First-principles data

alpha-AlF3 (R-3c), La on Al's site; hybrid DFT (HSE06); r_min(La–F), charge state q = +2: 2.21 Å; off-center distance of the La dopant, charge state +2: 0.63 Å; r_min(La–F), charge state q = +1: 2.22 Å; off-center distance of the La dopant, charge state +1: 0.33 Å; r_min(La–F), charge state q = 0: 2.21 Å; off-center distance of the La dopant, charge state 0: 0.25 Å
tetragonal magnesium fluoride, substitutional lanthanum impurity at the magnesium site; DD-RSH-CAM (remark: this charge state isn't settled); r_min(La–F), charge state q = +1: 2.25 Å; off-center distance of the La dopant, charge state +1: 0.28 Å; r_min(La–F), charge state q = 0: 2.30 Å; off-center distance of the La dopant, charge state 0: 0.01 Å; r_min(La–F), charge state q = -1: 2.26 Å; off-center distance of the La dopant, charge state -1: 0.34 Å